Simulation summary

beta-gallium oxide, C_O–Li_Ga pair, charge +1, spin 1/2, on the Ga site with 6 O at a mean 2.00 Å and the O site with 4 Ga at a mean 2.01 Å, about Cs symmetry, nucleus: O with 4 Ga at 1.85 to 2.09 Å, 3.87 Å from the atom with the most spin, mean of 2 alike by r2SCAN on HSE06 geometries (remark: this charge is never the stable one; in a test radical the isotropic part was over 25% off the all-electron value) -> ¹⁷O A_iso -5.71 MHz, anisotropic ¹⁷O hyperfine coupling constant b (A∥ = a + 2b) -1.08 MHz